First-principles data

HSEsol run on Cu2TiBr6 (R-3) finished: calculated band gap = 1.56 eV
LDA (VWN) run on TiNbSiC (No. 187) finished: calculated band gap = 0.00 eV
DFT-HSE06 run on Na2AgCl3 (No. 139) finished: calculated band gap = 3.48 eV
DFT (LDA) run on Bi3S3Te2 (No. 139) finished: calculated band gap = 0.00 eV
DFT-HSE06 run on NaInZrSe3 (P21/m) finished: calculated band gap = 0.86 eV
DFT-PBEsol run on YGaF6 (No. 225), -1% biaxial strain in the (001) plane finished: calculated band gap = 6.81 eV
HSEsol+SOC run on K2Sr2AsP (No. 115) finished: calculated band gap = 1.66 eV
DFT-HSE06 run on MgPd2Ag (Fm-3m) finished: calculated band gap = 0.00 eV
HISS+SOC run on kesterite-type Cu2ZnGeTe4, +2% uniaxial strain along [100] finished: calculated band gap = 0.74 eV
GLLB-SC run on CN (No. 58), -0.5% uniaxial strain along [010] finished: calculated band gap = 5.46 eV
DFT-HSE06 run on GeS2 (Pna21), on the lattice of SiS2 finished: calculated band gap = 3.36 eV; vs observed: unstrained GeS2 (amorphous): optical gap 3.07 eV
DFT-HSE06 run on LaAgSi (No. 119) finished: calculated band gap = 0.00 eV